Calculated properties

With GGA-PBEsol, we obtain for Li2Ga2S3Se (C2) a lowest zone-center optical phonon frequency (negative if imaginary) of 90.61 cm⁻¹, a mean clamped-ion dielectric constant of 5.293 and an orientationally averaged refractive index in the long-wavelength limit of 2.301. With LDA, we obtain for tetragonal ZnTl<sub>2</sub>SnAs<sub>4</sub> (I-42m, No. 121) a lowest zone-center optical phonon frequency (negative if imaginary) of 40.29 cm⁻¹. Calculations on hexagonal TlGaSSe (P6<sub>3</sub>mc, No. 186) (+1.2% biaxial strain in the (0001) plane) with r2SCAN+D3(BJ) yield a lowest zone-center optical phonon frequency (negative if imaginary) of 17.16 cm⁻¹. With HSE06+D3(BJ), we obtain for AgBrCl (P21/m) (+2% uniaxial strain along [010]) a lowest zone-center optical phonon frequency (negative if imaginary) of 29.05 cm⁻¹. With r2SCAN+rVV10, we obtain for trigonal TiSnSSe<sub>3</sub> (P3m1, No. 156) (at 1.5 GPa) a lowest zone-center optical phonon frequency (negative if imaginary) of 30.01 cm⁻¹. With r²SCAN, we obtain for orthorhombic Al<sub>2</sub>PSb (Pmn2<sub>1</sub>, No. 31) a lowest zone-center optical phonon frequency (negative if imaginary) of 50.17 cm⁻¹, a lattice thermal conductivity (κ<sub>xx</sub> + κ<sub>yy</sub> + κ<sub>zz</sub>)/3 at 300 K of 31.39 W/m·K and an orientation-averaged phonon thermal conductivity at 300 K for isotopically pure material of 31.97 W/m·K. Calculations on orthorhombic Mo<sub>2</sub>RhCo (Pmmm, No. 47) with GGA-PBEsol yield a lowest zone-center optical phonon frequency (negative if imaginary) of 123.5 cm⁻¹. With GGA-PBEsol, we obtain for Ti4Zn3Hg (I4/mmm) a lowest zone-center optical phonon frequency (negative if imaginary) of 90.97 cm⁻¹. With r²SCAN, we obtain for CdZn3S3Te (P3m1) (+0.75% uniaxial strain along [1-100]) a lowest zone-center optical phonon frequency (negative if imaginary) of 39.49 cm⁻¹. Calculations on tetragonal Rb<sub>2</sub>TiCl<sub>4</sub>Br<sub>2</sub> (I4/mmm, No. 139) (+2.4% biaxial strain in the (001) plane) with r²SCAN yield a lowest zone-center optical phonon frequency (negative if imaginary) of 21.46 cm⁻¹. Calculations on cubic Na<sub>2</sub>Rh (Fm-3m, No. 225) with GGA-PBEsol yield a lowest zone-center optical phonon frequency (negative if imaginary) of 151.9 cm⁻¹. Calculations on MgCdSSe (Pmc21) with r2SCAN+D3(BJ) yield a lowest zone-center optical phonon frequency (negative if imaginary) of 41.63 cm⁻¹, a mean clamped-ion dielectric constant of 4.811 and an orientationally averaged refractive index in the long-wavelength limit of 2.193. With PET-OMAD-S (machine-learned potential), we obtain for tetragonal ScZr<sub>2</sub>Al (I-4m2, No. 119) a lowest zone-center optical phonon frequency (negative if imaginary) of 134.6 cm⁻¹. Calculations on dhcp Pd (P6<sub>3</sub>/mmc, No. 194) (-1.6% uniaxial strain along [11-20]) with HSE yield a lowest zone-center optical phonon frequency (negative if imaginary) of 19.53 cm⁻¹. With r²SCAN, we obtain for ZrTe (P-6m2) (+0.8% biaxial strain in the (10-10) plane) a lowest zone-center optical phonon frequency (negative if imaginary) of 191.7 cm⁻¹. Calculations on trigonal In<sub>2</sub>Ga<sub>2</sub>As<sub>3</sub>Sb (P3m1, No. 156) with PET-OMAD-S (machine-learned potential) yield a lowest zone-center optical phonon frequency (negative if imaginary) of 29.19 cm⁻¹.